[PBE+U] monoclinic Mg2Mn3O5 in C2/m: maximum local spin moment = 4.590 μ_B
[r2SCAN] Ga2TeS in R-3m, +1% biaxial strain in the (10-10) plane: cell length a = 3.922 Å, unit-cell edge length c = 19.32 Å, density = 5.732 g/cc, average nearest-neighbor distance = 2.715 Å, shortest center-to-vertex distance in the S coordination polyhedron = 2.663 Å, distance from S to its farthest first-shell neighbor = 2.717 Å
[MACE-MPA-0 (machine-learned potential)] orthorhombic Hf2NSe in Pmm2: ΔEf = -1.08 eV per atom
[BLYP] trigonal ordered Sc0.5In0.5N in P3m1: electron band mass = 0.21 m0
[PBE] spinel Co3O4, +1.5% biaxial strain in the (001) plane (remark: doubtful; without LO-TO splitting): highest Γ-point phonon frequency = 603 1/cm; vs measured: unstrained Co3O4 (spinel, Fd-3m): highest zone-centre phonon 691 cm⁻¹ (312 K, A1g, Raman-active modes only)
[PBE] rhombohedral PtNi5Al2 in R-3m, at 4 GPa: V/N = 11.9 Å3/atom
[SevenNet-0 (machine-learned potential)] AuSn2Sb2 in Aea2, +2% biaxial strain in the (001) plane: energy relative to the unstrained structure = 2.320 meV per atom, mean in-plane stress σ∥ (positive = tensile) = 0.688 GPa
[rVV10] β-Sc: near-Fermi-level density of states (DOS, window half-width ≈ 0.2 eV) = 2.564 states/eV per atom, average electron speed at the Fermi level = 2.282 10⁵ m/s